Computed values

Calculations on Fe on Ga's site next to Ge on Ga's site in wurtzite GaN (P63mc) (charge 0, spin 2, about C1 symmetry, nucleus: N with 1 Ge at 1.83 Å, 2 Ga at 1.95 Å and 1 Fe at 2.10 Å, 2.1 Å from the atom with the most spin) with hybrid DFT (HSE06) yield a ¹⁴N isotropic hyperfine coupling constant of 2.90 MHz, an axial part b of the ¹⁴N hyperfine interaction (A∥ = a<sub>iso</sub> + 2b) of 0.57 MHz, a ¹⁴N nuclear quadrupole coupling constant of -1.79 MHz, a quadrupolar asymmetry parameter η<sub>Q</sub> of 0.86, a ∫(ρ↑ − ρ↓) dV over the atom's Voronoi cell of 0.048 electrons and a s contribution to the site's PAW-sphere spin magnetisation of 0.004 electrons.